DFT results

orthorhombic Cr1 Mn1 Nb2 P2 (Pmn21, no. 31) | MACE-MPA-0 (machine-learned potential) | bulk modulus B0: 227 GPa
orthorhombic Ta1 Zr1 (Cmmm, no. 65), (010) facet, thickness t = 9.5 Å | PBE (remark: doubtful: it includes the strain energy of another functional's geometry) | surface energy γ: 1.6 J m⁻²
orthorhombic ordered Mg0.5Zn0.5O (Pmmm, no. 47) | MACE-MPA-0 (machine-learned potential) | enthalpy of formation: -2.1 eV per atom
trigonal Ba1 H1 Si1 Tl1 (P3m1, no. 156), (11-20) facet, thickness t = 4.5 Å | PBEsol | electron affinity (EA): 3.3 eV
BaZnPF (P4/nmm), (100) surface, 6.3 Å film | PBE | mean nearest-neighbor separation: 2.478 angstrom | slab thickness d between the centres of the outermost atoms: 4.371 angstrom | minimum atomic pair distance r_min: 2.344 angstrom
zircon-type lutetium orthovanadate, neutral lutetium vacancy, 36-atom simulation cell, with respect to the elemental phases | PBE | defect formation energy: 14.9 eV
trigonal S1 Te1 W1 (P3m1, no. 156) | r2SCAN | density of states N(E) averaged over approximately EF ± 0.4 eV: 0.057 states/eV per atom
rhombohedral N2 Ru1 Zr1 (R-3m, no. 166), (11-20) facet, thickness t = 9.9 Å | LDA | work function Φ: 4.4 eV
trigonal Ni1 Se1 Te1 (P3m1, no. 156) | PBE (remark: doubtful: it includes the strain energy of another functional's geometry) | enthalpy of formation: -0.2 eV per atom
InN (indium nitride), neutral nitrogen vacancy, supercell of 36 atoms, under indium-rich conditions | r2SCAN | defect formation energy: 1.6 eV
trigonal C3 Ge1 Si4 (P3m1, no. 156) | PBE | volume per atom: 13 A^3/atom
tetragonal O4 Ru1 W1 (P-421m, no. 113), fluorine substituting for oxygen (next to 2 Ru and 1 W), 1 out of 16 | PBEsol | substitutional energy: 0.7 eV
orthorhombic ordered Sn0.5Ge0.5O2 (Pnc2, no. 30), neutral oxygen vacancy (next to 2 Ge and 1 Sn), 24-atom supercell | HSE06 | calculated largest gap near EF: 2.229 eV | calculated energy of the lowest unoccupied state relative to the highest occupied state: 2.229 eV
A15 triniobium aluminide (Pm-3n, no. 223) | WC | density of states N(E) averaged over approximately EF ± 0.4 eV: 1.290 states/eV per atom
Mg4ZnO5 (R-3m), N substituting for O (site 3 of 3), 1 in 20 | PBEsol (remark: doubtful) | total spin magnetic moment of the cell: 1.002 μB | largest on-site spin moment: 0.376 μB
monoclinic ordered Hf0.5Zr0.25Ti0.25O2 (P2/m, no. 10) | PBEsol | Hf–neighbour distance averaged over the 6 closest atoms: 2.082 angstrom
galena (lead sulfide), (110) facet, thickness t = 12.5 Å | PBE (remark: doubtful: it includes the strain energy of another functional's geometry) | surface energy γ: 0.3 J m⁻²
tetragonal In1 Li2 O4 Sc1 (I-4m2, no. 119), (100) facet, thickness t = 8.5 Å | r2SCAN | ionization potential: 5.4 eV
orthorhombic C1 Cs1 N1 S1 (Pnma, no. 62), (100) facet, thickness t = 4.1 Å | r2SCAN | surface energy γ: 0.1 J m⁻²
rhombohedral As3 Sn4 (R-3m, no. 166), (10-11) facet, thickness t = 3.5 Å | PBEsol | mean nearest-neighbor separation: 2.672 angstrom | slab thickness d between the centres of the outermost atoms: 2.660 angstrom | minimum atomic pair distance r_min: 2.641 angstrom
trigonal ordered NbSe1.75Te0.25 (P3m1, no. 156), neutral selenium vacancy (site 5 of 7), 36-atom simulation cell, with respect to the elemental phases | PBE (remark: doubtful: it includes the strain energy of another functional's geometry) | defect formation energy: 2.3 eV
orthorhombic B4 Nb1 V1 (Immm, no. 71) | PBEsol | mass density: 6.116 g/cm3 | mean nearest-neighbor separation: 1.953 angstrom | lattice parameter a: 3.044 angstrom | b: 5.271 angstrom | lattice constant c: 6.331 angstrom | Nb–neighbour distance averaged over the 12 closest atoms: 2.369 angstrom
Tl2O (R-3m), sheet, 1 layer | r2SCAN+rVV10 | cleavage energy: 0.4 J m⁻²
monoclinic Pt3 Se5 Te1 (Cm, no. 8), neutral selenium vacancy (site 5 of 5), 27-atom supercell | optB88-vdW | density of states N(E) averaged over approximately EF ± 0.4 eV: 0.356 states/eV per atom
hexagonal Al2CO (aluminum monoxycarbide) (P-6m2, no. 187), (11-20) facet, thickness t = 6.9 Å | LDA | surface energy γ: 1.4 J m⁻²
triclinic As7 Ga5 In2 (P1, no. 1), neutral gallium vacancy (site 3 of 5), 28-atom supercell | revPBE | calculated energy of the lowest unoccupied state relative to the highest occupied state: 0.000 eV
RuNiAl6 (P-6m2), (11-20) surface, 10.4 Å film | PET-OMat-S (machine-learned potential) | surface energy γ: 1.2 J m⁻²
monoclinic Cl6 Cr1 Cs2 Fe1 (C2/m, no. 12) | PBEsol | total magnetic moment per atom: 0.7 μ_B/atom
tetragonal As2 Au2 Sr1 (P4/nmm, no. 129), (100) facet, thickness t = 6.8 Å | PBEsol | density of states N(E) averaged over approximately EF ± 0.2 eV: 0.360 states/eV per atom
K2NaNb3O9 (P3m1), neutral Cu interstitial, 30-atom cell, from the pure elements | PBE | defect formation energy: 3.0 eV
hexagonal ordered TiSi0.5Ge0.5 (P-6m2, no. 187) | PBE (remark: doubtful: it includes the strain energy of another functional's geometry) | enthalpy of formation: -0.4 eV per atom
orthorhombic Pt1 Ru2 (Immm, no. 71) | r2SCAN | density of states N(E) averaged over approximately EF ± 0.2 eV: 0.776 states/eV per atom | average vF: 5.059 10⁵ m/s